Computed values

When TiCuPt3Al (space group Amm2) (at the lattice parameters of TiCuAg3Al) is calculated with PBEsol, the mean density of states in a window of roughly ±0.2 eV centred on EF is 0.595 states/eV per atom.